Computed values

We ran LAK + Boltzmann transport with a constant mean free path on MoSi2-type Hf2Cu (I4/mmm) (geometry optimized at the r²SCAN level) (remark: not checked against measurements) and found that its transverse orbital magnetoresistance Δρ/ρ (averaged over three axes, with field times mean free path at 100 T nm) is 1.4 %, its transverse orbital magnetoresistance Δρ/ρ (averaged over three axes, with field times mean free path at 1000 T nm) is 44 %, its longitudinal orbital magnetoresistance Δρ/ρ (averaged over three axes, with field times mean free path at 100 T nm) is 0.87 % and its longitudinal orbital magnetoresistance Δρ/ρ (averaged over three axes, with field times mean free path at 1000 T nm) is 15 %.
We ran HSE06 hybrid DFT on interstitial Al (Al_{i}) in 2H-tungsten diselenide (P63/mmc) and found that its distance from the Al atom to its nearest neighbour, Se (charge +3) is 2.51 Å, its distance from the Al atom to its nearest neighbour, Se (charge +2) is 2.55 Å and its distance from the Al atom to its nearest neighbour, Se (charge +1) is 2.58 Å.
When the reaction Si-O + H2O → Si-OH + H-O of one molecule with one Si-O bond in amorphous Si2N2O (at one 1.67 Å bond picked for a low product, with the attacked Si bonded to 2 O and 2 N, and the leaving O to 2 Si at an angle of 89° to the bond) is calculated with r2SCAN+rVV10 (remark: not checked against measurements; a learned potential made the glass), the energy of the molecule beside the bond before it reacts (relative to the free gas and the empty glass) is 0.02 eV.
When gaseous 1,4-C6H4F2 (name: 1,4-difluorobenzene) is calculated with r2SCAN-D4//ωB97X-D3(BJ) (remark: this method's mean absolute error is over its lab check's limit), the vertical ionization energy is 9.08 eV.
We ran optB88-vdW//rev-vdW-DF2 on atomic H adsorbed on Mo(110) precovered with 5.3 Cl per nm² (1.12 nm² cell) (remark: the same calculation in rev-vdW-DF2 missed its lab check on clean surfaces) and found that its formation energy (against H2(g)) is -0.53 eV and its change in adsorption energy from the clean surface (positive if weaker) is 0.14 eV.
We ran transition-state theory on RPBE//r2SCAN+rVV10 on the reaction OMe* + H* → MeOH (ligand's removal by adsorbed hydrogen; following MeOH → OMe* + H*) on bare Ru(0001) surface (A = 1.01 nm² per surface cell) (remark: not checked against measurements) and found that its log10 of the rate constant of crossing the barrier in s⁻¹ (100 °C) is -2.9, its log10 of the rate constant of crossing the barrier in s⁻¹ (200 °C) is 0.6, its log10 of the rate constant of crossing the barrier in s⁻¹ (300 °C) is 2.9 and its log10 of the rate constant of crossing the barrier in s⁻¹ (400 °C) is 4.5.
When a vacancy of Si in HfSiO4 (I41/amd) (net spin 3 μB at charge +1 and 2 μB at charge 0) is calculated with HSE06 hybrid DFT (remark: the same atoms are lower as another defect; the spin is unsure), the transition level above valence band (+1/0) is 1.60 eV and the transition level below conduction band (+1/0) is 5.64 eV.
When the reaction [C5H7O2]* + MoO2Cl2 → Cl* + [C5H7O2]MoO2Cl* at a full inhibitor layer of acetylacetone (enol) (bound by Hacac + OH* → C5H7O2* + H2O; 3.6 per nm²) on amorphous Al2O3 with 7.2 OH per nm² (1.11 nm² cell, gas at 10 Pa) is calculated with transition-state theory on optB88-vdW//r2SCAN+rVV10 (remark: not checked against measurements; from a constrained structure, not a true saddle; one patch of a glass that a learned potential made; the slab has a lower form; with estimated vibrations), the log10 of the rate constant of the reaction from the adsorbed state in s⁻¹ (400 °C) is 3.3.
When the gas-phase Br-loss channel [InH2Br]⁺ → [InH2]⁺ + Br is calculated with ωB97M-V//ωB97X-D3(BJ) (remark: not checked against measurements), the dissociation energy at 0 K is 0.60 eV.
When Se-doped InP (F-43m, 6.25% of P sites substituted, 1.2×10²¹ cm⁻³) (neutral dopant repeated periodically, cell clamped at the dopant-free r2SCAN+rVV10 lattice, SO coupling ignored) is calculated with TASK on r2SCAN geometries (remark: not checked against measurements), the number of free electrons per dopant is 1.
We ran ωB97M-V/SMD//B3LYP-D4 on the GeH2(SiH3)-SiH3 + HO2⁻ reaction in aqueous solution (Ge–Si bond oxidation, SiGe cluster model) (6 extra explicit H2O, [etchant] = 1 M, multistep oxidation pathway) (remark: this method missed its lab check) and found that its electronic energy of the reactant complex relative to the separated reactants is -28.0 kJ/mol, its electronic energy of the first transition state relative to the separated reactants (Si-O forms) is -20.8 kJ/mol, its electronic energy of the intermediate relative to the separated reactants (with the bond whole) is -40.7 kJ/mol, its electronic energy of the second transition state relative to the separated reactants (Ge-O forms, Ge-Si breaks, O-O breaks and H transfer) is -0.2 kJ/mol and its electronic energy of the product complex relative to the separated reactants is -477.3 kJ/mol.
We ran r2SCAN meta-GGA on a Zn atom (bonded to 5 O; 2.40 Å from the defect) at an O vacancy holding two H (charge +2; as one H on metal and a hydroxyl; the missing O was bonded to 4 In and 1 Zn; nearest metals Zn at 2.0 Å, In at 2.3 Å, In at 2.6 Å, In at 2.7 Å and In at 2.8 Å) in amorphous In-Zn oxide (In:Zn = 5:1) (remark: such values missed their lab check; a learned potential made the glass) and found that its quadrupole coupling C_Q of ⁶⁷Zn is 22.3 MHz and its field-gradient asymmetry η is 0.47.